* orthorhombic iodyl fluoride (P212121, #19), (100) surface, F termination above I and O: r2SCAN+rVV10 isotropic surface stress f (tensile positive) 0.1 N/m
* BaGe2O5 (Cmce), Co on Ge's site, site 8f at 0 0.17 0.82: r2SCAN with HSE06 band edges charge-state transition level (+1/0) referenced to the VBM 1.12 eV, charge-state transition level (+1/0) under the CBM 2.79 eV, charge-state transition level (0/-1) referenced to the VBM 2.04 eV, charge-state transition level (0/-1) under the CBM 1.87 eV, charge-state transition level (-1/-2) referenced to the VBM 3.81 eV, charge-state transition level (-1/-2) under the CBM 0.10 eV
* orthorhombic LiB13C2 (Imma, #74), (110) surface, B termination above C, from the bulk band edges: HSE06 hybrid DFT ionization potential (IP) 6.12 eV
* Mg2SnS4 (Pnma), Cr on Sn's site: HSE06 hybrid DFT charge-state transition level (+2/+1) referenced to the VBM 0.06 eV, charge-state transition level (+2/+1) under the CBM 3.18 eV, charge-state transition level (+1/0) referenced to the VBM 0.25 eV, charge-state transition level (+1/0) under the CBM 2.99 eV, charge-state transition level (0/-1) referenced to the VBM 1.61 eV, charge-state transition level (0/-1) under the CBM 1.63 eV